{"formula": "Co3Cu2", "sg": "P3m1", "case": "+2% biaxial strain in the (0001) plane", "xc": "PBEsol", "net moment [μB/atom]": 0.97}
{"formula": "Sr2FeVO6", "sg": "P4/mmm", "case": "on the lattice of Ca2FeVO6", "xc": "PBEsol", "net moment [μB/atom]": 0.26}
{"formula": "MnZnS2", "sg": "P-6m2", "xc": "PBEsol", "net moment [μB/atom]": 1.23}
{"formula": "CaCr3V4O12", "sg": "P-1", "xc": "PBE+U", "net moment [μB/atom]": 0.80}
{"formula": "rock-salt TmAs", "xc": "LDA", "net moment [μB/atom]": 0.86}
{"formula": "Sc2Fe2N3Cl3", "sg": "P-6m2", "xc": "PBE", "remark": "not the ground state", "net moment [μB/atom]": 0.69}
{"formula": "CoBr2", "case": "sheet, +0.8% uniaxial strain along a shortest lattice vector", "xc": "revPBE", "net moment [μB/atom]": 1.00}
{"formula": "Mn2ZrPbO6", "sg": "R3", "case": "on the lattice of Mn2ZrSnO6", "xc": "PBEsol", "net moment [μB/atom]": 0.20}
{"formula": "LiCr3O8", "sg": "Pnnm", "case": "+1% uniaxial strain along [001]", "xc": "PBEsol", "remark": "not the ground state", "net moment [μB/atom]": 0.25}
{"formula": "VS2", "case": "sheet", "xc": "r2SCAN", "remark": "doubtful", "net moment [μB/atom]": 0.34}
{"formula": "FeSb", "sg": "Cmcm", "case": "-0.5% biaxial strain in the (001) plane", "xc": "rSCAN", "net moment [μB/atom]": 0.00}
{"formula": "Fe2CoNi2", "sg": "R-3m", "xc": "r2SCAN", "net moment [μB/atom]": 1.74}
{"formula": "Li2CrF6", "sg": "P4_2/mnm", "xc": "PBEsol", "net moment [μB/atom]": 0.22}
{"formula": "CaNi5", "sg": "P6/mmm", "xc": "LDA", "net moment [μB/atom]": 0.00}
{"formula": "KFeF3", "sg": "P4/mmm", "xc": "r2SCAN", "net moment [μB/atom]": 0.00}
{"formula": "MnS", "sg": "P6_3/mmc", "case": "at 2.5 GPa", "xc": "PBE", "net moment [μB/atom]": 0.00}